Relaxed structures from a DFT study of interstitial H in amorphous Ga-Zn oxide (Ga:Zn = 1:1)

They can include metastable forms and reference structures, such as a clean host or a free molecule. Learned potentials proposed many of the starting structures, and made any amorphous part.

A periodic cell (Ga36HO90Zn36, charge -1), relaxed in r2SCAN:
163
Lattice="12.65 0 0 0 12.65 0 0 0 12.65" pbc="T T T"
O 7.889 7.17 0.043
O 5.414 3.459 0.12
O 7.186 10.034 0.126
O 10.173 9.205 0.333
Zn 10.661 0.162 0.411
O 5.598 0.491 0.443
Ga 6.539 8.341 0.547
O 11.194 6.556 0.695
Ga 3.917 12.341 0.713
Ga 9.249 3.148 0.755
Ga 3.965 4.288 0.913
O 4.255 10.531 0.942
Zn 7.063 11.887 0.895
Zn 9.539 7.47 1.044
O 10.672 1.98 1.052
Ga 6.153 2.127 1.136
O 2.623 3.008 1.116
Zn 2.515 9.498 1.161
Zn 11.667 9.876 1.244
O 0.878 10.626 1.224
O 1.217 5.946 1.268
O 7.912 2.148 1.638
O 9.594 4.547 1.868
Ga 12.126 5.615 1.966
O 11.269 11.812 1.988
O 4.046 5.683 2.071
O 0.572 1.175 2.287
O 6.149 8.319 2.346
O 3.349 0.339 2.352
Ga 0.424 11.985 2.412
Ga 2.318 1.839 2.505
Ga 11.681 2.298 2.513
Ga 2.404 6.445 2.542
O 12.503 3.916 2.619
O 2.377 8.288 2.655
O 5.347 2.463 2.793
O 6.437 11.945 2.817
Zn 5.549 6.586 2.991
O 9.154 7.254 2.958
Zn 5.229 10.146 2.999
O 11.635 9.261 3.126
Ga 8.687 5.386 3.188
Zn 5.066 0.558 3.34
O 6.815 5.128 3.268
Zn 8.539 1.859 3.497
O 8.761 10.113 3.465
Zn 10.384 11.021 3.504
O 11.961 6.536 3.588
Zn 7.684 8.554 3.828
Zn 0.846 9.275 3.753
Ga 10.696 7.849 3.885
O 0.94 11.276 4.025
O 9.037 0.11 4.079
O 10.654 2.203 4.083
Ga 6.111 3.603 4.089
O 2.218 2.492 4.195
Zn 0.981 3.956 4.225
O 2.051 5.637 4.165
O 3.676 10.319 4.165
Ga 7.654 11.416 4.229
Zn 3.334 8.518 4.596
O 6.411 9.942 4.598
O 4.606 7.019 4.73
O 9.414 5.073 4.804
O 7.483 2.724 4.908
O 4.358 0.738 5.149
O 4.626 3.815 5.185
Zn 0.483 6.479 5.212
Ga 10.46 0.759 5.329
O 1.495 8.273 5.305
O 11.088 11.604 5.258
Zn 10.777 3.877 5.359
Zn 3.571 5.45 5.374
O 7.519 7.424 5.359
Ga 3.549 2.361 5.458
Zn 3.374 11.568 5.526
O 12.603 4.523 5.724
O 10.623 8.37 5.666
Ga 0.29 11.837 5.668
O 12.391 1.019 6.053
Ga 5.907 7.1 6.106
O 7.263 11.958 6.055
Zn 8.293 5.799 6.177
Zn 5.668 0.312 6.516
Zn 6.166 10.04 6.455
Zn 10.793 10.122 6.588
O 1.923 12.313 6.578
O 9.37 1.142 6.811
Zn 7.803 2.654 6.838
H 10.432 3.213 6.785
O 6.477 5.527 6.927
O 2.609 2.528 7.087
Zn 0.947 8.579 7.139
O 0.142 10.463 7.089
O 4.699 11.273 7.053
Ga 1.183 1.288 7.204
O 3.134 5.635 7.229
O 12.533 6.855 7.197
Ga 10.753 7.356 7.237
O 5.089 8.246 7.297
Ga 8.455 12.291 7.425
O 9.621 6.013 7.523
O 6.201 1.795 7.556
Zn 0.049 4.883 7.609
O 9.544 10.91 7.751
O 7.104 9.767 8.107
Ga 3.031 4.082 8.24
Zn 3.469 7.312 8.187
Zn 10.26 2.293 8.293
O 10.429 8.641 8.509
Ga 1.065 11.291 8.542
O 2.119 8.606 8.634
O 8.553 3.386 8.656
Zn 5.993 5.325 8.73
O 0.583 0.505 8.815
Ga 8.772 9.503 8.843
Ga 4.415 11.12 8.846
O 11.451 3.888 8.925
O 1.368 4.243 8.927
Ga 6.032 8.514 9.047
O 7.844 0.078 9.121
Zn 9.829 4.968 9.07
O 4.569 4.095 9.212
Ga 6.334 1.111 9.254
O 2.699 11.564 9.306
O 4.997 6.921 9.527
O 10.503 1.018 9.719
O 5.021 12.628 9.739
O 7.705 8.099 9.858
O 4.919 9.73 9.918
O 0.372 10.35 9.993
Zn 11.302 9.456 10.1
Ga 0.12 3.786 10.203
Zn 3.229 0.497 10.306
Ga 12.165 0.79 10.371
Ga 7.854 3.502 10.399
O 7.142 5.225 10.356
Ga 1.453 8.635 10.409
O 9.496 10.349 10.428
Zn 9.227 12.436 10.432
O 6.363 2.423 10.538
O 9.907 6.178 10.638
O 3.23 2.326 10.767
Ga 4.717 3.352 10.924
Ga 8.146 6.674 10.919
O 2.429 7.088 10.893
O 12.356 8.01 10.909
O 0.333 2.254 11.147
Ga 4.2 6.71 11.173
O 0.013 5.1 11.437
Ga 11.491 6.517 11.524
O 9.098 3.274 11.638
Zn 4.267 9.702 11.712
O 3.678 5.016 11.837
O 2.294 9.633 11.808
O 12.056 12.273 11.77
Zn 1.085 11.245 11.861
Zn 1.69 5.779 12.059
O 2.522 0.059 12.198
Zn 1.942 2.049 12.187
Ga 8.925 10.248 12.197
O 4.987 7.926 12.298
O 8.877 12.124 12.455

A periodic cell (Ga36HO90Zn36, charge -1), relaxed in HSE06:
163
Lattice="12.65 0 0 0 12.65 0 0 0 12.65" pbc="T T T"
O 7.892 7.179 0.031
O 5.404 3.45 0.118
O 7.198 10.029 0.134
O 10.177 9.203 0.337
Zn 10.667 0.165 0.416
O 5.603 0.492 0.453
Ga 6.544 8.341 0.546
O 11.19 6.528 0.681
Ga 3.923 12.345 0.714
Ga 9.243 3.147 0.763
Ga 3.962 4.285 0.908
O 4.251 10.539 0.931
Zn 7.064 11.882 0.896
Zn 9.545 7.461 1.036
O 10.667 1.983 1.065
Ga 6.156 2.131 1.134
O 2.622 3.007 1.113
Zn 2.517 9.511 1.168
O 0.878 10.634 1.232
O 1.215 5.944 1.268
Zn 11.661 9.88 1.262
O 7.91 2.14 1.637
O 9.561 4.55 1.866
Ga 12.13 5.621 1.965
O 11.27 11.812 1.994
O 4.036 5.68 2.064
O 3.353 0.352 2.343
O 0.569 1.175 2.296
O 6.152 8.313 2.342
Ga 0.419 11.986 2.418
Ga 2.313 1.841 2.5
Ga 11.681 2.3 2.517
Ga 2.399 6.443 2.54
O 12.49 3.92 2.616
O 2.37 8.282 2.651
O 5.359 2.468 2.79
O 6.44 11.946 2.826
Zn 5.539 6.583 2.99
O 9.159 7.26 2.954
Zn 5.24 10.149 3.016
O 11.632 9.262 3.134
Ga 8.676 5.396 3.187
Zn 5.067 0.569 3.333
O 6.808 5.131 3.272
Zn 8.539 1.851 3.499
O 8.766 10.12 3.483
Zn 10.384 11.034 3.518
O 11.959 6.546 3.578
Zn 7.683 8.562 3.827
Zn 0.843 9.281 3.756
Ga 10.692 7.852 3.885
O 0.929 11.281 4.028
O 9.041 0.11 4.095
O 10.663 2.194 4.087
Ga 6.114 3.604 4.09
O 2.223 2.503 4.184
Zn 0.976 3.962 4.218
O 2.049 5.64 4.162
O 3.681 10.312 4.169
Ga 7.658 11.418 4.237
Zn 3.322 8.512 4.593
O 6.419 9.95 4.607
O 4.605 7.018 4.736
O 9.404 5.09 4.796
O 7.486 2.728 4.9
O 4.365 0.746 5.146
O 4.624 3.808 5.176
Zn 0.476 6.48 5.205
Ga 10.467 0.761 5.338
O 1.49 8.276 5.306
O 11.096 11.613 5.269
Ga 3.545 2.359 5.449
Zn 10.76 3.883 5.352
Zn 3.574 5.447 5.37
O 7.506 7.435 5.358
Zn 3.387 11.572 5.526
O 12.588 4.519 5.713
O 10.625 8.372 5.664
Ga 0.294 11.844 5.673
O 12.396 1.022 6.065
Ga 5.904 7.101 6.108
O 7.272 11.961 6.061
Zn 8.297 5.826 6.176
Zn 5.674 0.316 6.513
Zn 6.173 10.046 6.464
Zn 10.799 10.129 6.595
O 1.926 12.32 6.562
O 9.383 1.127 6.823
Zn 7.827 2.636 6.832
H 10.321 3.247 6.777
O 6.478 5.54 6.933
O 2.61 2.523 7.079
Zn 0.945 8.577 7.14
O 0.153 10.471 7.096
O 4.706 11.277 7.054
Ga 1.192 1.278 7.206
O 3.14 5.631 7.227
O 12.527 6.854 7.186
Ga 10.754 7.362 7.231
O 5.097 8.243 7.303
Ga 8.457 12.284 7.432
O 9.628 6.023 7.519
O 6.224 1.785 7.559
Zn 0.042 4.882 7.596
O 9.538 10.902 7.754
O 7.109 9.761 8.114
Ga 3.03 4.081 8.23
Zn 3.477 7.309 8.194
Zn 10.245 2.284 8.318
O 10.429 8.642 8.501
O 2.107 8.584 8.642
Ga 1.058 11.288 8.556
O 8.553 3.384 8.679
Zn 5.985 5.325 8.733
O 0.584 0.499 8.814
Ga 8.773 9.496 8.846
Ga 4.416 11.122 8.841
O 11.452 3.878 8.909
O 1.365 4.232 8.904
Ga 6.033 8.518 9.049
O 7.846 0.075 9.124
Zn 9.826 4.962 9.054
O 4.558 4.096 9.212
Ga 6.343 1.111 9.255
O 2.701 11.568 9.288
O 4.997 6.926 9.536
O 10.511 1.001 9.731
O 5.028 12.628 9.724
O 7.704 8.089 9.848
O 4.921 9.737 9.911
O 0.371 10.344 9.998
Zn 11.303 9.441 10.096
Ga 0.121 3.784 10.181
Zn 3.247 0.49 10.311
Ga 12.172 0.791 10.373
Ga 7.847 3.505 10.411
O 7.143 5.226 10.357
Ga 1.45 8.628 10.415
O 9.494 10.332 10.433
Zn 9.228 12.419 10.432
O 6.356 2.428 10.529
O 9.904 6.17 10.631
O 3.235 2.323 10.764
Ga 4.713 3.352 10.919
Ga 8.147 6.672 10.913
O 2.438 7.096 10.913
O 12.354 7.996 10.906
O 0.339 2.26 11.128
Ga 4.203 6.712 11.179
O 0.022 5.103 11.405
Ga 11.488 6.503 11.513
O 9.077 3.27 11.654
Zn 4.258 9.693 11.706
O 3.686 5.019 11.839
O 2.288 9.629 11.809
O 12.073 12.287 11.776
Zn 1.092 11.246 11.871
Zn 1.687 5.778 12.057
O 2.538 0.061 12.193
Zn 1.946 2.047 12.176
Ga 8.931 10.242 12.202
O 4.997 7.927 12.293
O 8.89 12.112 12.456
